Computed values

- La₃Rh₄Ga₂ [C2/m, #12]: PET-OMat-S (machine-learned potential) bulk elastic modulus 88 GPa
- Ba₂ZrTaO₆ [Fm-3m, #225]: PBEsol bulk elastic modulus 178 GPa
- RuSnPb [Ima2, #46]: HSE06 bulk elastic modulus 120 GPa
- SrIn₂P₂ [C2/m, #12]: PET-MAD-S 1.6 (machine-learned potential) bulk elastic modulus 54 GPa